DFT results

Compound; Symmetry; System; Method; Result
RbTlTe(010) slab; Pnma; 5.1 Å film; HSE06@PBE; computed direct gap E_g,dir 1.950 eV
hexagonal close-packed Zr(0001) slab; -; 12.9 Å film; DFT-PBE; DOS within ~0.2 eV of E_F 1.282 states/eV per atom
Mg2CdZnO4(11-20) slab; P3m1; 5.1 Å film; MACE-MPA-0+D3(BJ) (machine-learned potential); E_surf 1.3 J/m2
PbSn(11-20) slab; R-3m; 6.8 Å film; DFT-PBEsol; "average nearest-neighbor distance 3.105 Å; geometric slab thickness excluding atomic radii 4.737 Å; smallest interatomic separation 3.008 Å"